DFT results

crystal & symmetry & system & method & electron work function [eV] \\
\hline
RuIr & P-6m2 & (11-20) surface, 9.5 Å film & DFT (PBEsol) & 4.83 \\